Calculated properties

RuFe2Mn [I4/mmm, #139] was studied in DFT-r2SCAN, where its relative change in magnetic moment per unit volumetric strain, (dM/M)/(dV/V) equals 1.02 and its bulk modulus B equals 155 GPa.

Os2NbLu [P4/mmm, #123] was studied in DFT-r2SCAN, where its volume equals 17.2 Å3/atom.

Within DFT-r2SCAN, ScRuCuIn [Pmmm] is found to have a main component Vzz of the EFG tensor at In of -13.0 ×10²¹ V/m², an asymmetry parameter of the electric field gradient at In of 0.38, an In quadrupolar coupling constant CQ (absolute value) of 243 MHz and a highest zero-field quadrupole resonance frequency of the In nuclei of 40.0 MHz.

Bi2Sn3AuCa3 [P-62m, #189] was studied in r²SCAN+rVV10, where its optical reflectivity R at 450 nm equals 59 %, its optical reflectivity R at 550 nm equals 53 %, its optical reflectivity R at 633 nm equals 47 % and its optical reflectivity R at 650 nm equals 47 %.

Within r²SCAN+rVV10, C4H4BrCu3N6 [P-1, #2] is found to have an electron DOS effective mass of 3.4 m0, a Nc at 300 K of 1.6e+20 cm⁻³, a ΔE to next CB of 0.06 eV, a hole mass of 24 m0, a density of states effective mass of holes of 8.5 m0 and an effective valence band density of states (300 K) of 6.2e+20 cm⁻³.

Within r²SCAN+rVV10, ZrLa3Na3Te8 [R-3m, #166] is found to have a Te 5p orbital occupancy per atom of 4.7 and a band center ε_5p − E_VBM of occupied Te states of -1.55 eV.

AgDyGe [P-62m, #189] was studied in DFT-r2SCAN, where its K0 equals 93 GPa.

Ag3Pt [Pm-3m, #221] was studied in DFT-r2SCAN, where its Pt 5d orbital occupancy per atom equals 9.3, its DOS-weighted average of E − EF over occupied Pt 5d states equals -2.07 eV, its Ag 4d orbital occupancy per atom equals 9.9 and its DOS-weighted average of E − EF over occupied Ag 4d states equals -4.41 eV.

TaSb3S8 [R-3m] was studied in r²SCAN+rVV10, where its ε′(633 nm) equals 5.5 and its imaginary permittivity ε″ at 633 nm equals 3.9.

Within r²SCAN+rVV10, CmAtBr2 [C2/m, #12] is found to have an electron DOS effective mass of 28 m0, a Nc at 300 K of 3.6e+21 cm⁻³, an energy of the next same-spin conduction band above the lowest conduction band of 0.03 eV, a hole mass of 1.0 m0, an in-plane hole mass of 1.3 m0 and a density of states effective mass of holes of 1.5 m0.

In5Pt2Zr4 [P2/m, #10] was studied in DFT-r2SCAN, where its ε″ (interband, 3 eV) equals 15 and its ε″ (interband, 5 eV) equals 12.

Within DFT-r2SCAN, PtRhTa2 [P4/mmm, #123] is found to have a shear elastic modulus of 112 GPa, a Young's modulus of 293 GPa, a Poisson's ratio σ of 0.31, a crystal density of 17.3 g/cm3, a bulk modulus B of 263 GPa and an AU of 1.6.

Within DFT-r2SCAN, SrOHI [C2/m, #12] is found to have an E_hull of 0.0 meV atom⁻¹, a cohesive energy of 4.10 eV per atom, a crystal density of 4.01 g/cm3 and a spin-orbit-corrected formation energy per atom of -2.033 eV per atom.

Within DFT-r2SCAN, Sn2CuPdSr [I-4m2, #119] is found to have an average Bader volume of Sr of 20.1 Å3, an average Bader volume of Pd of 23.7 Å3, an average Bader volume of Cu of 18.2 Å3 and an average Bader volume of Sn of 27.1 Å3.

Within DFT-r2SCAN, Pt4RhNi5 [P4/mmm, #123] is found to have a K0 of 234 GPa.

Pt2Sc3Si4 [C2/m, #12] was studied in DFT-r2SCAN, where its calculated energy band gap equals 0.00 eV.